Calculated properties

[HSE06] Y₂HfZrN₄ (P2/m), neutral Hf-on-Y antisite (site 2 of 2), relative to the pure elements, supercell of 32 atoms (remark: doubtful: it includes the strain energy of another functional's geometry): E_form = 0.78 eV
[r2SCAN] In₃GaPAs₃ (P1), neutral In vacancy (next to 2 As and 2 P), relative to the pure elements, supercell of 32 atoms: E_form = 4.24 eV
[HSE06+D3(BJ)] Ga₄Se₃S (Pmc2₁), neutral Ga vacancy (site 3 of 4), relative to the pure elements, supercell of 32 atoms (remark: doubtful: it includes the strain energy of another functional's geometry): E_form = 3.09 eV
[PBEsol] CsTiO₆I (P312), neutral Cs self-interstitial, relative to the pure elements, supercell of 27 atoms: E_form = -1.47 eV
[r2SCAN+rVV10] Y₃NiIn₅ (P31m), neutral Y vacancy, relative to the pure elements, supercell of 27 atoms: E_form = 3.26 eV
[r2SCAN] Si₅C (Cmc2₁), neutral Si vacancy (site 5 of 5), C-rich environment, 60 atoms per supercell: E_form = 1.43 eV
[r2SCAN] La5Sb3Br (P63/mcm), neutral Sb vacancy, 36-atom cell, from the pure elements: E_form = 4.37 eV
[LDA] MoO₂Cl₂ (Cc), neutral Mo self-interstitial, relative to the pure elements, supercell of 30 atoms (remark: doubtful: it includes the strain energy of another functional's geometry): E_form = 0.74 eV
[HSE06] NiIn₂Te₄ (I-4), neutral Te-on-In antisite (site 1 of 2), relative to the pure elements, supercell of 35 atoms (remark: doubtful: it includes the strain energy of another functional's geometry): E_form = 1.21 eV
[MACE-MPA-0 (machine-learned potential)] Co₅Pt₆Ni (Immm), neutral Ni-on-Co antisite (site 2 of 3), relative to the pure elements, supercell of 36 atoms: E_form = 0.02 eV
[LDA] Cs₄O₅At (I4), neutral Cs vacancy, relative to the pure elements, supercell of 30 atoms (remark: doubtful: it includes the strain energy of another functional's geometry): E_form = 3.42 eV
[PET-OMat-S (machine-learned potential)] Ba2TiNbO6 (Fm-3m), neutral Ba interstitial, 30-atom cell, from the pure elements: E_form = 10.73 eV
[PBEsol] Ca4Pt3Ag (R-3m), neutral Ca-on-Pt antisite (8-fold site), 32-atom cell, from the pure elements: E_form = 1.97 eV
[PBEsol] TiNbMoAl₅ (P4/mmm), neutral Al-on-Mo antisite, relative to the pure elements, supercell of 32 atoms: E_form = -0.88 eV
[HSE06] Ge₂Si (Cm), neutral Ge-on-Si antisite (site 1 of 4), Ge-rich environment, 72 atoms per supercell (remark: doubtful: it includes the strain energy of another functional's geometry): E_form = 0.06 eV
[SevenNet-l3i5+D3(BJ) (machine-learned potential)] orthorhombic perovskite KNbO₃, neutral interstitial F atom, relative to the pure elements, supercell of 30 atoms: E_form = 0.49 eV
[PET-OMat-S (machine-learned potential)] Al₃As₂Sb (Pm), neutral As vacancy (site 1 of 4), relative to the pure elements, supercell of 48 atoms: E_form = 3.43 eV
[r2SCAN+D3(BJ)] InTeI (C2/m), neutral Te-on-I antisite, 36-atom cell, from the pure elements: E_form = 1.84 eV
[r2SCAN] Ta₂W₄Mo (R-3m), neutral W vacancy (next to 3 Mo, 4 Ta and 7 W), relative to the pure elements, supercell of 28 atoms: E_form = 4.06 eV
[PBEsol] HfSnS₂Te₂ (Cm), neutral Sn vacancy (next to 2 S and 4 Te), relative to the pure elements, supercell of 36 atoms: E_form = 1.74 eV
[OFR2] BeCu₂Cl₄ (I-42m), neutral Be vacancy, relative to the pure elements, supercell of 35 atoms (remark: doubtful: it includes the strain energy of another functional's geometry): E_form = 2.69 eV
[MS-B86bl] Ca₂RhZn₃ (R-3m), neutral Zn vacancy, relative to the pure elements, supercell of 24 atoms (remark: doubtful: it includes the strain energy of another functional's geometry): E_form = 1.23 eV
[PBEsol] Ta₇Mo (P-1), neutral Mo-on-Ta antisite (next to 8 Ta), Ta-rich environment, 32 atoms per supercell: E_form = -0.13 eV
[r2SCAN] Pd₅Au₂Cu (I4/mmm), neutral Cu-on-Au antisite, relative to the pure elements, supercell of 32 atoms: E_form = 0.13 eV